Computed values

[PBEsol] tetragonal CsSrH2F (P4/mmm, #123), +3% equibiaxial strain in (001): average volume per atom = 23.0 Å3/atom
[SevenNet-0 (machine-learned potential)] tetragonal ZrAuLi (I4mm, #107) (remark: doubtful: it relaxed to a cell whose proportions differ from the given one's by over 8%): average volume per atom = 17.9 Å3/atom
[HSE06] AuAl3P4 (P3m1): average volume per atom = 20.6 Å3/atom
[r²SCAN+D4] RbSrBi (P4/nmm): average volume per atom = 47.6 Å3/atom
[SCAN+rVV10] trigonal GeSi5 (P3m1, #156), -0.75% equibiaxial strain in (0001): average volume per atom = 20.0 Å3/atom
[SOGGA] rhombohedral LuIn3GaN5 (R3m, #160): average volume per atom = 14.8 Å3/atom
[PET-MAD-S 1.6 (machine-learned potential)] Ge5Sn3C6 (Cm): average volume per atom = 16.1 Å3/atom
[PBEsol+D3] orthorhombic RbAgGaF5 (Pmmm, #47): average volume per atom = 16.5 Å3/atom